gaseous Zr(OEt)⁻ (triplet, anion of: ethoxozirconium) was studied in ωB97X-D3(BJ), where its Hirshfeld charge on Zr equals -0.63 e, its net charge on the OC2H5 ligand from Hirshfeld population analysis equals -0.37 e, its Hirshfeld spin density on Zr equals 1.97 and its Hirshfeld (stockholder) spin population on the OCH₂CH₃ ligand equals 0.03.
Within transition-state theory with Eckart tunneling on PBE0-D3(BJ)//ωB97X-D3(BJ), the gas-phase reaction Si(CH3)3(N(CH3)2) + SiH(NH2)3 → SiH(CH3)3 + Si(NH2)3(N(CH3)2) (second reactant: a molecular model of a hydride on nitride; surface modeled: silicon nitride) (remark: not checked against measurements) is found to have a log₁₀ of the second-order rate constant (cm³ molecule⁻¹ s⁻¹) in the infinite-pressure limit at 100 °C of -30.7, a log₁₀ of the second-order rate constant (cm³ molecule⁻¹ s⁻¹) in the infinite-pressure limit at 200 °C of -27.8, a log₁₀ of the second-order rate constant (cm³ molecule⁻¹ s⁻¹) in the infinite-pressure limit at 300 °C of -25.9 and a log₁₀ of the second-order rate constant (cm³ molecule⁻¹ s⁻¹) in the infinite-pressure limit at 400 °C of -24.6.
Within DFT-LDA, strontium-doped ZrO2, antipolar orthorhombic phase (Pbca), 3.12% of cation sites doped, 1.56% of oxygen sites vacant as compensation (in-plane cell vectors of the polar phase's (001) plane scaled by -2% biaxial strain, own orientation of lowest energy, one special quasi-random Zr31SrO63 cell) (remark: not checked against measurements) is found to have a min(apc, bpc, cpc) of 4.921 Å, an intermediate pseudocubic lattice parameter of 5.118 Å and a longest edge of the pseudocubic cell of 5.231 Å.
Within transition-state theory on r2SCAN+rVV10, the reaction HfCl4 → HfCl3* + Cl* at a full inhibitor layer of pyridine (bound by pyridine → C5H4N* + ½ H2; 4.7 per nm²), less one molecule per cell, on bare W(110) (1.48 nm² cell, gas at 10 Pa) (remark: not checked against measurements; a higher saddle may lie on the way; the inhibitors move aside, over an unknown barrier; the product can fall back, so it assumes a further step that takes 1 s; with estimated vibrations) is found to have a log10 of the site-normalised net rate (s⁻¹) at 150 °C, parallel reactions not considered of -19.2, a log10 of the site-normalised net rate (s⁻¹) at 250 °C, parallel reactions not considered of -15.4 and a log10 of the site-normalised net rate (s⁻¹) at 350 °C, parallel reactions not considered of -12.8.
the elementary step Al(CH3)2Cl2* + RuCl3* → Ru(CH3)Cl3* + Al(CH3)Cl2* on Al-terminated RuAl(100) was studied in RPBE//rev-vdW-DF2 (remark: this method puts whole depositions too far uphill; a bond is so stretched that an adsorbate may be little more than its pieces), where its reaction energy with each species adsorbed separately equals -0.45 eV.
Within r2SCAN-D4//ωB97X-D3(BJ), the gas-phase reaction SiCl3(CH2CH2CH3) + B(OH)(OSiH3)2 → SiCl2(CH2CH2CH3)(OB(OSiH3)2) + HCl (second reactant: a molecular model of boron's hydroxyl; surface modeled: silica) (remark: not checked against measurements; part of the path wasn't followed, so the barrier may be higher) is found to have a 298 K activation enthalpy for the singlet channel measured from the separated-reactant asymptote of 88.9 kJ/mol.
Within r2SCAN meta-GGA, an O atom (bonded to 2 In and 2 Zn; 3.18 Å from the defect) at interstitial H (charge +1; as a hydroxyl; nearest metals Zn at 2.2 Å, Zn at 2.4 Å, Zn at 2.5 Å, Ga at 2.5 Å and In at 2.7 Å) in amorphous In-Ga-Zn oxide (In:Ga:Zn = 1:1:2) (remark: not checked against measurements; a learned potential made the glass; without the cell's charged background, about 0.2 eV higher per unit of positive charge; with the core hole its sign may differ) is found to have an initial-state O 1s core-level binding energy shift relative to the O average in the defect-free film of 0.27 eV and an initial-state O 1s core-level shift (CLS) from the same atom's binding energy in the pristine structure of 0.14 eV.
Within DFT (PBEsol), LaRhSi3 (space group I4mm) (r2SCAN-relaxed structure) is found to have a ballistic conductance per unit area across the (001) plane of 0.380 ×10¹⁵ S/m², a ballistic conductance per unit area across the (100) plane of 0.434 ×10¹⁵ S/m², a ballistic conductance per unit area across the (110) plane of 0.448 ×10¹⁵ S/m², a ballistic conductance per unit area across the (101) plane of 0.442 ×10¹⁵ S/m² and a ballistic conductance per unit area across the (111) plane of 0.447 ×10¹⁵ S/m².
gaseous Cu(NH2)⁺ (doublet, cation of: amidocopper) was studied in ωB97X-D3(BJ), where its Cu–N distance equals 1.872 Å.
Within DD-r2SCAN, a H interstitial in rhombohedral lanthanum aluminum oxide (charge-state-specific ground-state geometry) (remark: rough, as the host's stress is far from linear; not checked against measurements) is found to have a relaxation volume at charge -1, Fermi level at the top of the valence band of 6.1 Å³, a trace of the relaxation volume tensor for q = -1, EF at the CBM of 7.5 Å³, a linear strain dependence of the formation energy under in-plane biaxial tension on (001), defect charge -1, Fermi level pinned at the valence band edge of -64 meV/%, a rate of change of the formation energy with uniaxial-stress tensile strain along [100], q = -1, Fermi energy at the valence band edge, lowest value over orientations of -145 meV/% and a formation energy change per unit tensile strain under [100] uniaxial stress, highest value over orientations, q = -1, EF at the valence band maximum of 59 meV/%.
Within r2SCAN+rVV10, the reaction Zr* + 4 F* + 2 Hhfac(g) → Zr vacancy + ZrF2(hfac)2(g) + 2 HF(g) at a top Zr atom (originally bonded to 6 F) on amorphous ZrF4 (1.39 nm² surface cell) (remark: this method missed its lab check on which materials etch; one site of one small amorphous model) is found to have an overall reaction energy per atom removed of 2.56 eV.
an N dangling bond (back-bonded to two Si) near the SiO2/Si3N4 interface (6.0 Å from interface 2 on the amorphous Si3N4 side) was studied in HSE06 hybrid DFT (remark: one site in one model), where its total spin magnetisation in charge state 0 equals 1 μB, its shortest bond length of the N atom, to Si, charge state 0 equals 1.709 Å, its IAO atomic charge of N for the defect in charge state 0 equals -0.79 e and its Hirshfeld spin moment of the N atom carrying the most spin, charge state 0 equals 0.69 μB.
Within ωB97M-V//ωB97X-D3(BJ), gaseous SnF(OH)3 (name: fluorotrihydroxotin) is found to have a cation energy change on optimisation from the neutral molecule's geometry of -1.04 eV and an E(anion//anion) − E(anion//neutral) of -0.99 eV.
The reaction MoOF4 → MoOF3* + F* on clean Ru(0001) (1.01 nm² supercell) was studied in r2SCAN+rVV10 (remark: not checked against measurements), where its reaction energy before product desorption, relative to the separated reactants equals -2.63 eV.
gaseous iPrNH2 (name: isopropylamine) was studied in binary-encounter-Bethe (BEB) theory on Hartree-Fock orbitals with an ωB97M-V threshold, where its maximum total ionisation cross section by electron impact equals 10.7 Å².
F-43m GaAs containing 3.4×10²⁰ cm⁻³ of Te_As defects (1.56% of As sites) (periodic neutral impurities, r2SCAN lattice of the undoped host, spin-orbit coupling neglected) was studied in TASK on r2SCAN geometries (remark: the same calculation in HSE06 missed its lab check; the sampled k-points may miss some valleys), where its Fermi energy measured from the top of the valence band equals 2.078 eV, its increase in the optical gap ΔEg,opt equals 0.588 eV, its electron conductivity effective mass equals 0.189 mₑ and its Drude plasma frequency equals 1.58 eV.